Simulation summary

| compound | case | theory | remark | result |
|---|---|---|---|---|
| H2S on an isolated monolayer of WS2 | coverage 0.72 per nm², intact | HSE06-D3//r2SCAN+rVV10 | not checked against measurements | adsorption energy (negative if bound) -0.26 eV |
| C2H4 on unpassivated, bare Ru(0001) | coverage 0.99 per nm², intact | RPBE | the same calculation in r2SCAN+rVV10 missed its lab check | adsorption energy (negative if bound) -0.60 eV |
| SiH2(NHtBu)2 adsorbed on bare Mo(110) | coverage 0.65 per nm², intact | vdW-DF2 | the same calculation in r2SCAN+rVV10 missed its lab check; at best metastable, as a reacted form is lower in r2SCAN+rVV10 | adsorption energy (negative if bound) -1.93 eV |
| RuCpEt(CO)2 adsorbed on 4H-SiC(0001), with one OH on each top Si atom | coverage 1.02 per nm², intact | RPBE-D3//r2SCAN+rVV10 | not checked against measurements; an idealized termination | adsorption energy (negative if bound) -0.60 eV |
| surface-bound CH3CH2CH2CH3 on (10-11)-oriented hexagonal MoSi2 with silicon termination | - | RPBE//rev-vdW-DF2 | the same calculation in rev-vdW-DF2 missed its lab check | adsorption energy (negative if bound) 0.20 eV; formation energy (against CH4(g) and H2(g)) 2.58 eV |
| Ta(NtBu)(NMe2)3 adsorbed on α-cristobalite SiO2(101) with 4.9 single silanols per nm² | coverage 0.61 per nm², intact | ωB97M-V//r2SCAN+rVV10 | the same calculation in r2SCAN+rVV10 missed its lab check; at best metastable, as a reacted form is lower in r2SCAN+rVV10 | adsorption energy (negative if bound) -1.15 eV |
| BCl3 on bare alpha-Al2O3(0001) | coverage 0.73 per nm², intact | r2SCAN+rVV10 | not checked against measurements; at best metastable, as a reacted form is lower in r2SCAN+rVV10; a bond of the surface opens | adsorption energy (negative if bound) -2.08 eV |
| trisilylamine adsorbed on fluorinated monoclinic ZrO2(-111), with 18.0 F per nm² | coverage 0.75 per nm², intact | rev-vdW-DF2//r2SCAN+rVV10 | not checked against measurements; the surface is metastable, as it has a lower form; a bond of the surface opens | adsorption energy (negative if bound) -0.56 eV |
| Ir(CH2CHCH2)3 adsorbed on the Ir (211) facet | - | rev-vdW-DF2 | this method missed its lab check | adsorption energy (negative if bound) -5.52 eV; formation energy (against Ir(s), CH4(g) and H2(g)) 5.24 eV |
| adsorbed CH3NH2 on Sc–Si-terminated ScSi(010) (lattice constants ordered c < a < b) | - | r2SCAN+rVV10//rev-vdW-DF2 | the same calculation in rev-vdW-DF2 missed its lab check; the program warned about an electronic state | adsorption energy (negative if bound) -1.23 eV; formation energy (against CH4(g), NH3(g) and H2(g)) -0.08 eV |
| CpH* on NiAl(110) (Al/Ni termination) | - | RPBE//rev-vdW-DF2 | the same calculation in rev-vdW-DF2 missed its lab check | adsorption energy (negative if bound) 0.51 eV; formation energy (against CH4(g) and H2(g)) 7.01 eV |
| ZnMe2 adsorbed on hydroxylated β-Ga2O3(010), with 5.8 terminal OH and 5.8 bridging OH per nm² | coverage 0.73 per nm², intact | ωB97M-V//r2SCAN+rVV10 | not checked against measurements; at best metastable, as a reacted form is lower in r2SCAN+rVV10 | adsorption energy (negative if bound) -0.75 eV |
| WCl5/chlorinated rutile-TiO2(110) (Cl_t 2.6 nm⁻², Cl_br 2.6 nm⁻²) | coverage 0.87 per nm², intact | HSE06-D3//r2SCAN+rVV10 | not checked against measurements; the gap nearly closes, so it's sensitive to the cell and method; depends on the slab's thickness | adsorption energy (negative if bound) -1.52 eV |
| TMA adsorbed on Si(100)-(2×1) with one F on each dimer atom | coverage 0.85 per nm², intact | rev-vdW-DF2//r2SCAN+rVV10 | not checked against measurements; counts from the monomer, though the vapour can be largely dimers; at best metastable, as a reacted form is lower in r2SCAN+rVV10 | adsorption energy (negative if bound) -0.47 eV |
| hexafluoroacetylacetone (enol) adsorbed on bare InP(110) | coverage 0.68 per nm², intact | r2SCAN+rVV10 | this method missed its lab check | adsorption energy (negative if bound) -1.25 eV |
| NMe3 adsorbed on bare monoclinic WO3(001) | coverage 0.92 per nm², intact | RPBE-D3//r2SCAN+rVV10 | - | adsorption energy (negative if bound) -1.02 eV |
| HF on amorphous Si3N4 (4.3 NH2 and 4.3 NH per nm²) | coverage 0.86 per nm², intact | CCSD(T)-corrected RPA+rSE//r2SCAN+rVV10 | not checked against measurements; one small patch, and a learned potential made the glass; the surface is metastable, as it has a lower form | adsorption energy (negative if bound) -0.83 eV |
| thiophene adsorbed on bare cubic TaN(100), distorted | coverage 0.65 per nm², intact | vdW-DF2 | the same calculation in r2SCAN+rVV10 missed its lab check; the thin slab distorts; the surface is metastable, as it has a lower form | adsorption energy (negative if bound) -1.76 eV |
| Ti(OiPr)4 adsorbed on fluorinated wurtzite ZnO(10-10), with 11.9 F per nm² | coverage 0.50 per nm², intact | r2SCAN+rVV10 | not checked against measurements; the surface is metastable, as it has a lower form; a bond of the surface opens | adsorption energy (negative if bound) -2.42 eV |
| EtCOOH adsorbed on bare RuO2(110) | coverage 0.85 per nm², intact | vdW-DF2 | the same calculation in r2SCAN+rVV10 missed its lab check; at best metastable, as a reacted form is lower in r2SCAN+rVV10 | adsorption energy (negative if bound) -1.50 eV |
| pyridine adsorbed on hydroxylated monoclinic HfO2(001), with 7.6 bridging OH per nm² | coverage 0.95 per nm², intact | r2SCAN+rVV10 | not checked against measurements | adsorption energy (negative if bound) -1.13 eV |
| F adatom on Rh(111) precovered with 13.9 F atoms per nm² | 1.01 nm² cell | optB88-vdW//rev-vdW-DF2 | the same calculation in rev-vdW-DF2 missed its lab check on clean surfaces | adsorption energy (negative if bound) -1.90 eV; change in adsorption energy from the clean surface (positive if weaker) 1.84 eV |
| WCl5 adsorbate on a clean MgO(100) substrate | coverage 0.71 per nm², intact | HSE06-D3//r2SCAN+rVV10 | not checked against measurements; a bond of the surface opens | adsorption energy (negative if bound) -3.52 eV |
| HNMe2 adsorbed on bare TiN(111), ending in Ti | coverage 1.08 per nm², intact | r2SCAN+rVV10 | this method missed its lab check; the slab's magnetism is unchecked; the slab's magnetism is probably much exaggerated; at best metastable, as a reacted form is lower in r2SCAN+rVV10 | adsorption energy (negative if bound) -1.31 eV |
| PH3 over fluorinated rutile SnO2(110) bearing F at 4.7 nm⁻² in terminal and 4.7 nm⁻² in bridging sites | coverage 0.78 per nm², intact | ωB97M-V//r2SCAN+rVV10 | not checked against measurements; depends on the slab's thickness; at best metastable, as a reacted form is lower in r2SCAN+rVV10 | adsorption energy (negative if bound) -0.30 eV |
| MeNCH2 adsorbed on bare Cu(111) | coverage 1.14 per nm², intact | vdW-DF2 | the same calculation in r2SCAN+rVV10 missed its lab check | adsorption energy (negative if bound) -0.57 eV |
| SiCl2I2 on Si-terminated Mo3Si(110) | - | optB88-vdW//rev-vdW-DF2 | the same calculation in rev-vdW-DF2 missed its lab check | adsorption energy (negative if bound) -2.16 eV; formation energy (against HCl(g), SiH4(g), HI(g) and H2(g)) -5.11 eV |
| O2 adsorbed on Ni/Si-terminated NiSi(111) | - | r2SCAN+rVV10//rev-vdW-DF2 | the same calculation in rev-vdW-DF2 missed its lab check | adsorption energy (negative if bound) -3.17 eV; formation energy (against H2O(g) and H2(g)) 1.80 eV |
| AlMe3 adsorbed on fluorinated hexagonal La2O3(0001), with 15.0 F per nm² | coverage 0.83 per nm², intact | r2SCAN+rVV10 | not checked against measurements; one of several forms of this termination; counts from the monomer, though the vapour can be largely dimers; the surface is metastable, as it has a lower form | adsorption energy (negative if bound) -1.46 eV |
| SiH2F2* on Si-terminated TiSi2(021) (C49 phase, cell with a < c < b) | - | RPBE//rev-vdW-DF2 | the same calculation in rev-vdW-DF2 missed its lab check; some starts fell apart, so it may be short-lived | adsorption energy (negative if bound) 0.33 eV; formation energy (against HF(g), SiH4(g) and H2(g)) -1.89 eV |
| AlMe2Cl adsorbed on fluorinated bixbyite Y2O3(111), with 3.1 bridging F per nm² | coverage 0.52 per nm², intact | HSE06-D3//r2SCAN+rVV10 | not checked against measurements; counts from the monomer, though the vapour can be largely dimers | adsorption energy (negative if bound) -3.20 eV |
| IrI3 adsorbed at the (011) face of IrSi with Si termination (axis convention b < a < c) | - | RPBE//rev-vdW-DF2 | the same calculation in rev-vdW-DF2 missed its lab check | adsorption energy (negative if bound) -3.52 eV; formation energy (against Ir(s), HI(g) and H2(g)) -1.99 eV |